Computed values

Cu at the Σ5 (001) twist grain boundary in fcc Rh, substituting on the most open Rh site, one solute atom per 0.72 nm² / r²SCAN (remark: this method missed its lab check) / E_seg relative to a substitutional site in bulk Rh (negative if bound) -0.18 eV
Al at the Rh(111)/TiN(111) coincidence interface with Ti-terminated TiN, solute replacing the most open Rh atom, one per 1.00 nm², 16:13 surface-cell coincidence, 13.9° rotation, strain on TiN -0.4% and -0.4% / r²SCAN (remark: not checked against measurements; an idealized interface, with no sites tried inside the TiN) / E_seg relative to a substitutional site in bulk Rh (negative if bound) 0.79 eV
F at the Rh(111)/α-quartz SiO2(0001) coincidence interface with O-terminated SiO2, A = 0.81 nm² per solute, coincidence lattice of 13:4 surface meshes, azimuthal rotation 13.9°, SiO2 strained by -1.5% and -1.5% / RPBE (remark: not checked against measurements; an idealized interface, with no sites tried inside the SiO2; a lower, rearranged form isn't counted) / solute segregation energy to the lowest-energy site from a substitutional site in bulk Rh (negative if bound) -2.89 eV